{"compound": "cubic thallium tantalum selenide", "space_group": "I-43m, cubic", "method": "DFT-PBEsol", "lowest optical-branch frequency at the BZ center (negative for an imaginary mode) [cm^-1]": 27.11, "average ε_∞": 8.431, "direction-averaged n(0)": 2.904, "extraordinary minus ordinary refractive index": 0.000}
{"compound": "orthorhombic B6CoFe2Ni3", "space_group": "Amm2, orthorhombic", "method": "SevenNet-l3i5 (machine-learned potential)", "lowest optical-branch frequency at the BZ center (negative for an imaginary mode) [cm^-1]": 113.2}
{"compound": "monoclinic ordered In0.875Al0.125N", "space_group": "Pm, monoclinic", "method": "GFN1-xTB (tight binding)", "lowest optical-branch frequency at the BZ center (negative for an imaginary mode) [cm^-1]": 48.48}
{"compound": "wurtzite zinc selenide", "space_group": "P63mc, hexagonal", "method": "PBE+D3(BJ)", "lowest optical-branch frequency at the BZ center (negative for an imaginary mode) [cm^-1]": 50.14, "average ε_∞": 7.092, "direction-averaged n(0)": 2.663, "experimental value": "ZnSe (F-43m): electronic permittivity = 5.7, refractive index = 2.4 (mean value)"}